Computed values

## PdBaO3 in P63mc
PBEsol results
remark: doubtful
hole conductivity effective mass (directional harmonic mean): 3.166 m₀

## RhMgNaH6 in F-43m
PBEsol results
hole conductivity effective mass (directional harmonic mean): 0.706 m₀
modulus of rigidity (Hill average): 34.71 GPa
modulus of elasticity (Hill average): 85.55 GPa
elastic modulus C11: 100.1 GPa
elastic modulus C12: 29.82 GPa

## ZnSrBaAsSb in Pm
PBEsol results
remark: doubtful: the gap is so narrow that the bands may be inverted
hole conductivity effective mass (directional harmonic mean): 0.158 m₀

## Ga2RbKF6 in P1
PBEsol results
remark: doubtful
hole conductivity effective mass (directional harmonic mean): 5.059 m₀

## B4PBiSb2 in R3m
rSCAN results
hole conductivity effective mass (directional harmonic mean): 0.197 m₀

## Sn2ZnMg3O8 in R-3m
PBEsol results
remark: doubtful
hole conductivity effective mass (directional harmonic mean): 1.898 m₀

## NbTaGa2O8 in P2
r²SCAN+D3(BJ) results
remark: doubtful
hole conductivity effective mass (directional harmonic mean): 2.131 m₀

## Zn2HgCdTe4 in Cm
PBEsol results
hole conductivity effective mass (directional harmonic mean): 0.135 m₀
modulus of rigidity (Hill average): 17.56 GPa
modulus of elasticity (Hill average): 46.61 GPa
isotropic Poisson ratio (VRH): 0.327
longitudinal wave speed cL in a polycrystal: 3.271 km s⁻¹
polycrystalline shear wave velocity: 1.658 km s⁻¹

## TiSrF6 in R-3m
LDA results
hole conductivity effective mass (directional harmonic mean): 2.582 m₀

## Mg4Te7O in R3
HSE06 results
hole conductivity effective mass (directional harmonic mean): 0.433 m₀

## Li6TePo2 in Immm
optB86b-vdW results
hole conductivity effective mass (directional harmonic mean): 0.402 m₀

## SrBa2O3 in Immm
PBEsol results
remark: doubtful
hole conductivity effective mass (directional harmonic mean): 0.919 m₀

## In2YCsI6 in R3
r2SCAN results
hole conductivity effective mass (directional harmonic mean): 0.674 m₀
elastic modulus C11: 11.91 GPa
elastic modulus C12: 11.35 GPa
elastic modulus C13: 9.15 GPa
elastic modulus C33: 12.49 GPa
elastic modulus C44: 4.41 GPa

## Ba2SH2 in P-3m1
AM05 results
hole conductivity effective mass (directional harmonic mean): 0.614 m₀

## CdZnMgSSe2 in Cc
vdW-DF2 results
hole conductivity effective mass (directional harmonic mean): 0.379 m₀
mixing enthalpy with respect to Cmc21 MgCd2SSe2 and Cmc21 MgZn2SSe2: 0.996 meV atom⁻¹

## Zn4MgO5 in I4/m
PBEsol results
remark: doubtful
hole conductivity effective mass (directional harmonic mean): 0.952 m₀

## Sr2CaMgO4 in I-4m2
SG4 results
hole conductivity effective mass (directional harmonic mean): 1.077 m₀
maximum zone-centre phonon frequency ω_max of the modelled cell: 419.2 1/cm

## LiCu2VSe4 in P-42m
r2SCAN results
remark: doubtful
hole conductivity effective mass (directional harmonic mean): 0.716 m₀

## Ru3Ti2Sb2 in R3m
r²SCAN+SOC results
hole conductivity effective mass (directional harmonic mean): 0.464 m₀

## KY2F7 in Cmmm
PBEsol results
remark: doubtful
hole conductivity effective mass (directional harmonic mean): 1.858 m₀

## Al4P2BiSb in P-4m2
HSE06 results
remark: doubtful
hole conductivity effective mass (directional harmonic mean): 0.225 m₀

## Mg4KPAs2 in P4/mmm
mBJ results
remark: doubtful
hole conductivity effective mass (directional harmonic mean): 0.763 m₀

## CuNiC4N4 in Cmcm
BEEF-vdW results
remark: doubtful: it relaxed to a cell whose proportions differ from the given one's by over 8%
hole conductivity effective mass (directional harmonic mean): 6.750 m₀
maximum local spin moment: 0.626 μ_B

## Sn2Pb3S2Se3 in R3m
r2SCAN results
remark: doubtful: the gap is so narrow that the bands may be inverted
hole conductivity effective mass (directional harmonic mean): 0.084 m₀

## HfZnO3 in R3c
vdW-DF-C09 results
hole conductivity effective mass (directional harmonic mean): 2.437 m₀

## AlGa2ScN4 in P3m1
OFR2 results
hole conductivity effective mass (directional harmonic mean): 0.577 m₀

## Li3SbS3Te in R3m
r2SCAN results
hole conductivity effective mass (directional harmonic mean): 1.622 m₀

## SnCa2S3 in P-3m1
r2SCAN results
hole conductivity effective mass (directional harmonic mean): 0.463 m₀

## In2Ag3LiCl6 in C2
PBEsol results
hole conductivity effective mass (directional harmonic mean): 1.082 m₀
maximum zone-centre phonon frequency ω_max of the modelled cell: 294.6 1/cm

## BiLaNa2Se4 in P2/m
r²SCAN+D4 results
hole conductivity effective mass (directional harmonic mean): 0.502 m₀

## RbKNaTiOF5 in Imm2
PBEsol results
remark: doubtful
hole conductivity effective mass (directional harmonic mean): 3.864 m₀

## Zn2Be2Se3S in Cm
r2SCAN results
hole conductivity effective mass (directional harmonic mean): 0.399 m₀
maximum zone-centre phonon frequency ω_max of the modelled cell: 525.5 1/cm
mixing enthalpy with respect to Cm BeZnSe2 and Cm BeZnS2: 13.58 meV atom⁻¹